{"compound": "bare W(110)", "system": "C atom (bonded to 2 H and C, and to 2 W of the surface) of intact adsorbed C2H4, coverage 0.88 per nm²", "method": "r2SCAN on r2SCAN+rVV10 geometries", "C Bader charge (ground state) [e]": -0.46, "QTAIM charge of C in the presence of the core hole, including the hole's charge [e]": -1.21, "adsorbate Bader electron gain in the core-hole state (overstates charge transfer)": 0.70}
{"compound": "a-HfO2 (6.7 F/nm²)", "system": "C atom (bonded to 3 H and Al; C-Al 1.97 Å) of intact adsorbed AlMe2Cl, adsorption density 0.84 nm⁻²", "method": "r2SCAN on r2SCAN+rVV10 geometries", "remark": "one small patch, and a learned potential made the glass; the surface is metastable, as it has a lower form", "C Bader charge (ground state) [e]": -0.77, "QTAIM charge of C in the presence of the core hole, including the hole's charge [e]": -1.38, "adsorbate Bader electron gain in the core-hole state (overstates charge transfer)": 0.11}
{"compound": "4H-SiC", "space_group": "P63mc", "system": "C on Si's site next to Ga on Si's site, 4H polytype, charge -1, on the Si site with 4 C at 1.89 to 1.90 Å and the Si site with 4 C at 1.88 to 1.89 Å", "method": "r2SCAN meta-GGA", "partial charge q from Bader analysis of one C atom 3.1 Å away from the defect center, the higher in signed value of 2 types there [e]": -2.06, "2-atom average of the Si net atomic charge (Bader) at 3.5 Å from the defect center [e]": 2.77, "Bader charge on a single Si atom at 3.9 Å from the defect centre [e]": 2.79, "2-atom average of the Si net atomic charge (Bader) at 4.0 Å from the defect center [e]": 2.74, "Bader charge on a single Si atom at 4.1 Å from the defect centre [e]": 2.77, "Bader charge on a single Si atom at 4.5 Å from the defect centre [e]": 2.74}
{"compound": "(-111)-oriented monoclinic ZrO2 after surface hydroxylation (4.5 × 10¹⁴ OH/cm² in bridging sites)", "system": "C atom (bonded to H and 2 C; one of 4 alike) of intact adsorbed MgCp2, adsorption density 0.75 nm⁻²", "method": "r2SCAN on r2SCAN+rVV10 geometries", "remark": "partly dissociated, with a bond stretched by over 18%; a bond of the surface opens", "C Bader charge (ground state) [e]": 0.00, "QTAIM charge of C in the presence of the core hole, including the hole's charge [e]": -1.23, "adsorbate Bader electron gain in the core-hole state (overstates charge transfer)": 0.15, "initial-state C 1s CLS range over like atoms (max − min) [eV]": 0.21}
{"compound": "dehydrated amorphous SiO2 with strained, exposed Si sites and 1.4 free OH/nm²", "system": "C atom (bonded to H, 2 C and Mg; C-C 1.42 Å, C-Mg 2.33 Å; one of 5 alike) of intact adsorbed MgCp2, adsorption density 0.69 nm⁻²", "method": "r2SCAN on r2SCAN+rVV10 geometries", "remark": "one small patch, and a learned potential made the glass; the surface is metastable, as it has a lower form; partly dissociated, with a bond stretched by over 18%; at best metastable, as a reacted form is lower", "C Bader charge (ground state) [e]": -0.14, "QTAIM charge of C in the presence of the core hole, including the hole's charge [e]": -1.28, "adsorbate Bader electron gain in the core-hole state (overstates charge transfer)": 0.08, "initial-state C 1s CLS range over like atoms (max − min) [eV]": 0.08}